DFT results

With r2SCAN-L, we obtain for a substitutional Mg impurity at the Li site in LiRuO3 [R-3c] (1 of 8 replaced) (remark: doubtful: a missing or small moment may come from starting with too little spin, or none) an electronic density of states near the Fermi level (within about 0.4 eV) of 0.639 states/eV per atom.
Calculations on LaZnGa3 [P-1] with OFR2 yield an electronic density of states near the Fermi level (within about 0.4 eV) of 0.321 states/eV per atom.
With PBEsol+DMFT, we obtain for a free-standing 2D crystal of Ta2CrSe6 [C2/m] (2 layers thick) a highest long-lived on-site d-electron moment in the paramagnetic (PM) phase of 2.941 μB and an instantaneous d-shell moment (maximum over sites) of 3.235 μB.
Calculations on a neutral vacant Cr site in Cu4CrSe4 [I-42m] (36-atom supercell) with PBEsol+DMFT (remark: doubtful: differences from other cells or methods may come from unequal k-meshes, smearings or other settings) yield a highest long-lived on-site d-electron moment in the paramagnetic (PM) phase of 2.733 μB and an instantaneous d-shell moment (maximum over sites) of 3.236 μB.
Calculations on a neutral vacant Sc site (13-fold site) in Sc4CSe3 [Cmmm] (32-atom supercell) with r2SCAN meta-GGA yield a maximum displacement of a host atom from its unrelaxed position of 0.280 angstrom.
Calculations on the Ga3As2Sb (10-10) surface [P31m] (film thickness 12.3 Å) with HISS yield a calculated lowest direct bandgap of 1.766 eV.
With DFT (PBEsol), we obtain for IrPt23Ag8 [P4/mmm] an electronic density of states near the Fermi level (within about 0.4 eV) of 0.880 states/eV per atom.
Calculations on neutral In on the Si site in Ca5InSi2 [Fmmm] (32-atom supercell, elemental reference states) with DFT (PBEsol) yield a ΔEf of 0.64 eV.